According to r2SCAN, Ga3As2Sb (Imm2, no. 44) (at the lattice parameters of In3As2Sb) has a calculated band gap of 0.0 eV.